{"compound": "HfPtNiIn", "space_group": "F-43m", "method": "r²SCAN", "computed E_gap [eV]": 0.00}
{"compound": "rock-salt tin arsenide", "system": "under 3 GPa pressure", "method": "PET-OMAD-S (machine-learned potential)", "average volume per atom [Å3/atom]": 22.4}
{"compound": "Sc2HfRh2", "space_group": "P-3m1", "method": "v2-sregTM", "near-Fermi-level density of states (DOS, window half-width ≈ 0.2 eV) [states/eV per atom]": 0.661}
{"compound": "Hg2ZnSeTe2", "space_group": "Imm2", "system": "uniaxial strain ∥ [100]: -1.2%", "method": "Stillinger-Weber (force field)", "average volume per atom [Å3/atom]": 29.7}